{"formula": "double perovskite LiLa2SbO6", "case": "neutral interstitial hydrogen (H_i), 40-atom cell", "xc": "r²SCAN", "M_tot per cell [Bohr magnetons]": 1, "largest single-site spin moment (m_max) [Bohr magnetons]": 0.166}
{"formula": "CaLa2HfO6", "sg": "R3", "case": "Sb substituting for Hf, 1 in 4", "xc": "PBEsol", "M_tot per cell [Bohr magnetons]": 1, "largest single-site spin moment (m_max) [Bohr magnetons]": 0.179}